Computed values

| Formula | Functional | Remark | Result |
|---|---|---|---|
| amorphous Hf45Zr37Sc18 oxide | r2SCAN+rVV10 | a learned potential made the glass | mean Born charge (Hf) 5.05 e; mean Born charge (O) -2.55 e; mean Born charge (Sc) 3.87 e; mean Born charge (Zr) 5.16 e |
| melt-quenched amorphous Al0.6Ta0.4O1.9 | r2SCAN+rVV10 | a learned potential made the glass | mean Born charge (Al) 3.00 e; mean Born charge (O) -2.08 e; mean Born charge (Ta) 5.35 e |
| melt-quenched amorphous Al0.58Si0.28Ca0.14O1.57 | r2SCAN+rVV10 | a learned potential made the glass | mean Born charge (Al) 2.69 e; mean Born charge (Ca) 2.38 e; mean Born charge (O) -1.75 e; mean Born charge (Si) 3.10 e |
| amorphous Hf78Y22 oxynitride with 33% N | r2SCAN+rVV10 | a learned potential made the glass | mean Born charge (Hf) 4.76 e; mean Born charge (N) -3.23 e; mean Born charge (O) -2.63 e; mean Born charge (Y) 3.93 e |
| melt-quenched amorphous Ge26S17Se57 | r2SCAN+rVV10 | a learned potential made the glass | mean Born charge (Ge) 2.44 e; mean Born charge (S) -1.22 e; mean Born charge (Se) -0.73 e |
| melt-quenched amorphous SiAlOxNy (Si:Al = 83:17, O:N = 95:5) | r2SCAN+rVV10 | a learned potential made the glass | mean Born charge (Al) 2.71 e; mean Born charge (N) -1.96 e; mean Born charge (O) -1.66 e; mean Born charge (Si) 3.21 e |
| amorphous Sn58In24Ga18 oxide | r2SCAN+rVV10 | a learned potential made the glass | mean Born charge (Ga) 3.05 e; mean Born charge (In) 3.37 e; mean Born charge (O) -2.08 e; mean Born charge (Sn) 4.04 e |
| amorphous Zn64In22Zr14 oxide | r2SCAN+rVV10 | a learned potential made the glass | mean Born charge (In) 3.24 e; mean Born charge (O) -2.22 e; mean Born charge (Zn) 2.13 e; mean Born charge (Zr) 5.02 e |
| melt-quenched amorphous Si0.69La0.25Zr0.06O1.875 | r2SCAN+rVV10 | a learned potential made the glass | mean Born charge (La) 3.92 e; mean Born charge (O) -1.87 e; mean Born charge (Si) 3.30 e; mean Born charge (Zr) 4.56 e |
| amorphous Sb16Sn9Se75 | r2SCAN+rVV10 | a learned potential made the glass | mean Born charge (Sb) 3.01 e; mean Born charge (Se) -1.02 e; mean Born charge (Sn) 3.15 e |
| melt-quenched amorphous HfLuOxNy (Hf:Lu = 84:16, O:N = 50:50) | r2SCAN+rVV10 | a learned potential made the glass | mean Born charge (Hf) 4.86 e; mean Born charge (Lu) 3.79 e; mean Born charge (N) -3.35 e; mean Born charge (O) -2.74 e |
| melt-quenched amorphous B–N–H (46 at.% B, 46 at.% N and 8 at.% H, 2.595 g/cm3) | r2SCAN+rVV10 | a learned potential made the glass | mean Born charge (B) 2.10 e; mean Born charge (H) 0.31 e; mean Born charge (N) -2.14 e |
| melt-quenched amorphous Si0.83Zr0.09Al0.08O1.96 | r2SCAN+rVV10 | a learned potential made the glass; the cells have voids | mean Born charge (Al) 2.62 e; mean Born charge (O) -1.65 e; mean Born charge (Si) 3.24 e; mean Born charge (Zr) 4.02 e |
| melt-quenched amorphous Zn0.53Ga0.39Sn0.08O1.275 | r2SCAN+rVV10 | a learned potential made the glass | mean Born charge (Ga) 2.92 e; mean Born charge (O) -2.02 e; mean Born charge (Sn) 3.95 e; mean Born charge (Zn) 2.12 e |
| melt-quenched amorphous SiOxNy (O:N = 89:11) | r2SCAN+rVV10 | a learned potential made the glass; the cells have voids | mean Born charge (N) -1.86 e; mean Born charge (O) -1.66 e; mean Born charge (Si) 3.20 e |
| amorphous Si68B32 oxide | r2SCAN+rVV10 | a learned potential made the glass | mean Born charge (B) 2.19 e; mean Born charge (O) -1.57 e; mean Born charge (Si) 3.23 e |